Simulation summary

clean Mo(110), surface Mo atom (bonded to H and 10 Mo, and to C of the adsorbate; level with the adsorbate-free surface's top heavy atom) beside the adsorbed product of the step Et* → CH2=CH2* + H* (earlier: Et is adsorbed alone), at a coverage of 0.89/nm² / PBEsol ΔSCF on r2SCAN+rVV10 geometries (remark: the product may have lower forms) / Mo 3d5/2 core-electron binding energy (CEBE) from EF on a scale anchored to one measured line 227.72 eV / Mo 3d5/2 chemical shift referenced to the substrate's own Mo 3d5/2 line -0.18 eV